First-principles data

1. α-cristobalite SiO2(101) with 4.9 single silanols per nm², reaction O-Hf(NEt2)3* + NH3 → O-Hf(NH2)(NEt2)2* + HNEt2 (co-reactant's ligand exchange; following O-H* + Hf(NEt2)4 → O-Hf(NEt2)3* + HNEt2; the grafted Hf is bonded to one O and one OH of the surface), 1.63 nm² cell: r²SCAN+rVV10 (remark: not checked against measurements) adsorption energy before reaction (negative if bound) -0.73 eV, reaction energy (from the separated reactants to the separated products) 0.33 eV, reaction energy (from the separated reactants to the separated products, at the best site found) -0.03 eV, reaction energy (from the separated reactants to the adsorbed products, before desorption) -0.12 eV, desorption energy of the gaseous product 0.45 eV
2. otherwise H-covered Si(001)-2×1 with rebonded SB steps, reaction SiHCl(g) → SiHCl* (addition to dangling bonds; the Si atom bridges the two sites) at two neighbouring rebonded atoms at a step's foot (bare Si and bare Si), 4.73 nm² cell: rev-vdW-DF2//r²SCAN+rVV10 (remark: not checked against measurements; its electronic state is in doubt; one of the step's bonds has already formed) adsorption energy before reaction (negative if bound) -1.99 eV